DFT results

hydroxylated monoclinic HfO2(-111), with 2.3 terminal OH and 2.3 bridging OH per nm², surface Hf atom (bonded to 6 O, and to N of the adsorbate; 1.8 Å below the adsorbate-free surface's top heavy atom; one of 2 alike) beside reacted Sn(NMe2)4 (turned into C8H25N4Sn (with H from the slab, on Hf and O)), coverage 0.76 per nm² by r2SCAN ΔSCF on r2SCAN+rVV10 geometries (remark: its lab check passed, but had no case like this; other products may be lower; less sure for a transition metal in a compound) -> Hf 4f7/2 binding energy shift relative to the substrate peak 0.15 eV, initial-state term of ΔE_B(Hf 4f7/2) relative to the substrate line 0.17 eV, final-state (screening) contribution to the Hf 4f7/2 binding energy shift from the substrate line -0.02 eV